Calculated properties

gas-phase dissociative ionization e⁻ + Co(MeCp)(CO)2 → Co(CO)2⁺ + MeCp + 2 e⁻ by r2SCAN-D4//ωB97X-D3(BJ) (remark: not checked against measurements) -> thermochemical reaction threshold ΔE(0 K) 11.09 eV
appearance of Cl⁺ from gaseous NbCl5 under electron impact (co-products: NbCl4 + 2 e⁻) by r2SCAN-D4//ωB97X-D3(BJ) (remark: not checked against measurements) -> thermochemical reaction threshold ΔE(0 K) 16.14 eV
the gas-phase ion-pair formation e⁻ + SnMe3F → SnMe3⁺ + F⁻ + e⁻ by B2GP-PLYP-D3(BJ)//ωB97X-D3(BJ) (remark: not checked against measurements) -> thermochemical reaction threshold ΔE(0 K) 8.24 eV
electron-impact fragmentation of Ir(CO)(PF3) gas into the positive ion Ir(CO)⁺ and the negative ion PF3⁻ by PBE0-D3(BJ)//ωB97X-D3(BJ) (remark: not checked against measurements) -> thermochemical reaction threshold ΔE(0 K) 10.69 eV
GeH2(SH) + H⁻ channel of DEA to gaseous GeH3(SH) by PBE0-D3(BJ)//ωB97X-D3(BJ) (remark: not checked against measurements) -> thermochemical reaction threshold ΔE(0 K) 2.71 eV
the gas-phase dissociative ionization e⁻ + Nb(OMe)2 → Nb(OMe)⁺ + OCH3 + 2 e⁻ by CCSD(T)//ωB97X-D3(BJ) (remark: not checked against measurements) -> thermochemical reaction threshold ΔE(0 K) 11.43 eV
the gas-phase dissociative ionization e⁻ + Rh(SiH3)(CO) → Rh(CO)⁺ + SiH3 + 2 e⁻ by PBE0-D3(BJ)//ωB97X-D3(BJ) (remark: not checked against measurements) -> thermochemical reaction threshold ΔE(0 K) 10.61 eV
dissociative electron attachment to gas-phase SbCl2(SH) producing SbCl2⁻ and SH by CCSD(T)//ωB97X-D3(BJ) (remark: not checked against measurements; a ground state's spin is unsure) -> thermochemical reaction threshold ΔE(0 K) 0.68 eV
SO + F⁻ channel of DEA to gaseous SOF by ωB97M-V//ωB97X-D3(BJ) (remark: not checked against measurements) -> thermochemical reaction threshold ΔE(0 K) 0.38 eV
formation of the ZrI⁺/Cl⁻ ion pair in electron collisions with free ZrClI molecules by B2GP-PLYP-D3(BJ)//ωB97X-D3(BJ) (remark: not checked against measurements) -> thermochemical reaction threshold ΔE(0 K) 8.22 eV
gas-phase dissociative electron attachment e⁻ + BH(OMe)2 → B(OMe)2 + H⁻ by r2SCAN-D4//ωB97X-D3(BJ) (remark: not checked against measurements) -> thermochemical reaction threshold ΔE(0 K) 3.65 eV
formation of the CF2CHO⁺/F⁻ ion pair in electron collisions with free CF3CHO molecules, parent molecule: trifluoroacetaldehyde by PBE0-D3(BJ)//ωB97X-D3(BJ) (remark: not checked against measurements) -> thermochemical reaction threshold ΔE(0 K) 10.75 eV
gas-phase electron-impact dissociative ionization e + W(CO)(PH3) → W(PH3)⁺ + CO + 2e by CCSD(T)//ωB97X-D3(BJ) (remark: not checked against measurements; a large triples correction) -> thermochemical reaction threshold ΔE(0 K) 7.77 eV
gas-phase dissociative ionization e⁻ + InMe2Et → InMeEt + CH3⁺ + 2 e⁻ by CCSD(T)//ωB97X-D3(BJ) (remark: not checked against measurements) -> thermochemical reaction threshold ΔE(0 K) 12.50 eV
gas-phase dissociative electron attachment e⁻ + ZrCp → Zr⁻ + Cp by PBE0-D3(BJ)//ωB97X-D3(BJ) (remark: not checked against measurements; a ground state's spin is unsure; an atom's spin-orbit lowering may be too small) -> thermochemical reaction threshold ΔE(0 K) 3.84 eV
the gas-phase dissociative electron attachment e⁻ + AlH2(NH2) → AlH(NH2)⁻ + H by PBE0-D3(BJ)//ωB97X-D3(BJ) (remark: not checked against measurements) -> thermochemical reaction threshold ΔE(0 K) 2.57 eV
formation of the Ru(CO)⁺/I⁻ ion pair in electron collisions with free RuI(CO) molecules by ωB97M-V//ωB97X-D3(BJ) (remark: not checked against measurements; a ground state's spin is unsure) -> thermochemical reaction threshold ΔE(0 K) 6.85 eV
OH⁻ + Sn(OH) fragmentation channel in DEA to gaseous Sn(OH)2 by ωB97M-V//ωB97X-D3(BJ) (remark: not checked against measurements) -> thermochemical reaction threshold ΔE(0 K) 2.38 eV
gas-phase dissociative ionization e⁻ + Ti(NMe2) → Ti + NMe2⁺ + 2 e⁻ by PBE0-D3(BJ)//ωB97X-D3(BJ) (remark: not checked against measurements; a ground state's spin is unsure; the ion is taken intact, though it has a lower isomer) -> thermochemical reaction threshold ΔE(0 K) 11.79 eV
gas-phase dissociative ionization e⁻ + Ru(EtCp)Me(CO) → Ru(EtCp)Me + CO⁺ + 2 e⁻ by ωB97M-V//ωB97X-D3(BJ) (remark: not checked against measurements) -> thermochemical reaction threshold ΔE(0 K) 15.99 eV
formation of the CClBr2⁺/F⁻ ion pair in electron collisions with free CFClBr2 molecules by CCSD(T)//ωB97X-D3(BJ) (remark: not checked against measurements) -> thermochemical reaction threshold ΔE(0 K) 8.99 eV
gas-phase ion-pair formation e⁻ + Ru(Me-amd)2(CO) → Ru(Me-amd)2⁻ + CO⁺ + e⁻, Me-amd: N,N'-dimethylacetamidinato by B2GP-PLYP-D3(BJ)//ωB97X-D3(BJ) (remark: not checked against measurements; the double hybrid and the other functionals disagree; spin-contaminated; an electronic state is unsure) -> thermochemical reaction threshold ΔE(0 K) 16.45 eV
the gas-phase dissociative electron attachment e⁻ + AsHMe2 → AsHMe + CH3⁻ by r2SCAN-D4//ωB97X-D3(BJ) (remark: not checked against measurements) -> thermochemical reaction threshold ΔE(0 K) 2.61 eV
the gas-phase dissociative ionization e⁻ + SiF(OMe)2 → SiF(OMe)⁺ + OCH3 + 2 e⁻ by r2SCAN-D4//ωB97X-D3(BJ) (remark: not checked against measurements) -> thermochemical reaction threshold ΔE(0 K) 12.11 eV